formula & system & method & remark & ⁷¹Ga quadrupole coupling constant (C_Q) [MHz] & quadrupolar asymmetry \\
\hline
low-density amorphous InGaZnO4 (5.24 g/cm³) & Ga atom (bonded to 4 O; 3.56 Å from the defect) at interstitial H (charge -1; as H on metal; nearest metals Zn at 1.6 Å, Zn at 1.7 Å, Ga at 2.7 Å, Zn at 3.1 Å and In at 3.1 Å) & r2SCAN & such values missed their lab check; a learned potential made the glass; usually not the lowest form at this charge & 11.3 & 0.49 \\